[optB88-vdW//rev-vdW-DF2] CHC(CH)O on the (10-15) surface of ruthenium (remark: the same calculation in rev-vdW-DF2 missed its lab check): formation energy relative to CH4(g), H2O(g) and H2(g) = 2.76 eV
[optB88-vdW//rev-vdW-DF2] Al(C2H5)Cl adsorbed on Al/Ir-terminated IrAl(110) (remark: the same calculation in rev-vdW-DF2 missed its lab check): formation energy w.r.t. Al(s) + CH4(g) + HCl(g) + H2(g) = -1.90 eV
[DD-PBE0] hydrogen interstitial defect in a-In-Ga-O, In/Ga = 1/2, mean over sites, Fermi level at the conduction band minimum, against ½H2 (remark: a learned potential made the glass; not checked against measurements; some of its traps are shallow in r2SCAN, and may ionise in a larger cell): defect formation energy, q = -1 = 0.21 eV
[rev-vdW-DF2] CHCHCC on the (111) surface of molybdenum (remark: this method missed its lab check): formation energy ΔE_f with respect to gaseous CH4 and H2 = 3.20 eV
[r2SCAN+rVV10//rev-vdW-DF2] AlCp adsorbed on Al/Sc-terminated Al3Sc(111) (remark: the same calculation in rev-vdW-DF2 missed its lab check): formation energy (against AlCp(g)) = -2.11 eV, formation energy with Al(s), CH4(g) and H2(g) as reference states = 5.63 eV
[RPBE//rev-vdW-DF2] SiHF adsorbate on (021)-oriented C49 TiSi2 terminated by its Si plane (lattice constants a < c < b) (remark: the same calculation in rev-vdW-DF2 missed its lab check): formation energy relative to HF(g), SiH4(g) and H2(g) = -1.26 eV
[optB88-vdW//rev-vdW-DF2] atomic C adsorbed on Co/Si-terminated CoSi(100) (remark: the same calculation in rev-vdW-DF2 missed its lab check; the surface itself rearranges): formation energy ΔE_f with respect to gaseous CH4 and H2 = 2.52 eV
[HSE06] O interstitial in amorphous In-Ga-Zn-O (In:Ga:Zn = 5:1:6), peroxide configuration when the defect charge is 0, one O coordinated by Zn (2.04 Å) and In (2.22 Å), the other by three In (2.36, 2.44, 2.47 Å), Fermi energy at the conduction band edge, referenced to ½O2 (remark: a learned potential made the glass; not checked against measurements, and a related check on crystals missed; one site in one model): defect formation energy, q = 0 = 0.82 eV
[HISS] interstitial O in amorphous In-Ga-Zn oxide (In:Ga:Zn = 2:1:3), at a site where it rests at charge 0 as a peroxide ion, with O bonded to Zn at 1.90 Å, Zn at 2.05 Å, and O bonded to Zn at 2.08 Å, Zn at 2.12 Å, In at 2.14 Å, Fermi level at the conduction band minimum, against ½O2 (remark: a learned potential made the glass; not checked against measurements, and a related check on crystals missed; one site in one model): defect formation energy, q = 0 = 0.71 eV, defect formation energy, q = -2 = -2.11 eV
[optB88-vdW//rev-vdW-DF2] atomic H on Cp-precovered Rh(211) (2.2 Cp/nm²), supercell area of 1.78 nm² (remark: the same calculation in rev-vdW-DF2 missed its lab check on clean surfaces): formation energy E_f with respect to gaseous H2 = -0.44 eV
[HSE06] an N vacancy near the interface of Si4O5N2 on Si(001), 3.0 Å into the amorphous Si4O5N2 from interface 2, at a site bonded to 3 Si, Fermi level at the VBM of Si, against N2 molecules (remark: one site in one model; probably a metastable form; not checked against measurements): formation energy (q = 0) = 4.58 eV
[optB88-vdW//rev-vdW-DF2] cyclo[CH2CH2CHCHCH] adsorbed on Si-terminated CoSi2(111) (remark: the same calculation in rev-vdW-DF2 missed its lab check): formation energy ΔE_f with respect to gaseous CH4 and H2 = 4.54 eV